Simulation summary

CsZn4BiAs2 (cesium zinc bismuth arsenide) (space group P4/mmm, No. 123), 2 GPa
functional: SCAN
density of states within about 0.2 eV of the Fermi energy: 0.093 states/eV per atom

LaCO3F (space group P-62m, No. 189), applied [0001]–[11-20] shear of +2.4%
functional: r2SCAN
E(ε) − E(0): 0.837 meV per atom
shear stress τ: 0.894 GPa

intermetallic ScAgCuCd (space group F-43m, No. 216)
functional: r2SCAN+rVV10
formation enthalpy: -0.21 eV/atom

intermetallic TaRhCo (space group P6_3/mmc, No. 194)
functional: HSE06
density of states within about 0.2 eV of the Fermi energy: 0.669 states/eV per atom

GaAlBP3 (space group P3m1), at 8 GPa
functional: B1WC
computed smallest direct gap: 2.308 eV

AgFeSb (silver iron antimonide) (space group P4/nmm, No. 129)
functional: LDA
magnetization M: 0.78 Bohr magnetons per atom

ScGaN2 (space group P3m1), -3% uniaxial strain along [1-100]
functional: r2SCAN
average lateral strain: 1.023 %

intermetallic Ti5Al2 (space group C2/m, No. 12), 12 GPa
functional: HSE06
density of states within about 0.2 eV of the Fermi energy: 0.551 states/eV per atom

RbIn4I5 (rubidium indium iodide) (space group I4/m, No. 87), biaxially strained by +2.25% in the (001) plane, cell otherwise fixed
functional: r2SCAN+rVV10
computed smallest direct gap: 1.956 eV

D022 VAl3, applied [100]–[001] shear of +2.25%
functional: r2SCAN
average nearest-neighbour interatomic distance: 2.644 Å
distance from vanadium to the closest atom in its first coordination shell: 2.648 Å
first-shell V bond distance (max.): 2.819 Å

Sb2S2Se (space group R-3m, No. 166)
functional: rVV10
remark: doubtful: the gap is so narrow that the bands may be inverted
harmonic mean of the directional hole effective masses: 0.343 m0

SmGaSe2 (samarium gallium selenide) (space group Pm, No. 6)
functional: MACE-MPA-0 (machine-learned potential)
formation enthalpy: -1.30 eV/atom